At the ωB97M-V//PBE0-D3(BJ) level, the gas-phase reaction Rh(Me-amd)(C2H4)2 → Rh(Me-amd)(C2H4) + C2H4 (Me-amd: N,N'-dimethylacetamidinato) (remark: not checked against measurements) shows a BDE_298 of 148.1 kJ mol⁻¹, a ΔG (298 K, 1 bar) of 98 kJ mol⁻¹, a ΔG (500 K, 1 bar) of 64 kJ mol⁻¹ and a ΔG (700 K, 1 bar) of 31 kJ mol⁻¹.
According to r2SCAN-D4//PBE0-D3(BJ), the gas-phase reaction Cu(iPr-amd) → Cu + iPr-amd (iPr-amd: N,N'-diisopropylacetamidinato) (remark: not checked against measurements) has a BDE_298 of 259.9 kJ mol⁻¹.
According to ωB97M-V//PBE0-D3(BJ), the gas-phase reaction AlH2(SiH3) → AlH2 + SiH3 (remark: not checked against measurements) has a BDE_298 of 296.7 kJ mol⁻¹, a ΔG (298 K, 1 bar) of 258 kJ mol⁻¹, a ΔG (500 K, 1 bar) of 232 kJ mol⁻¹ and a ΔG (700 K, 1 bar) of 206 kJ mol⁻¹.
According to CCSD(T)//PBE0-D3(BJ), the gas-phase reaction SiF4(CO) → SiF4 + CO (remark: not checked against measurements; a ligand is only loosely held) has a BDE_298 of 2.4 kJ mol⁻¹.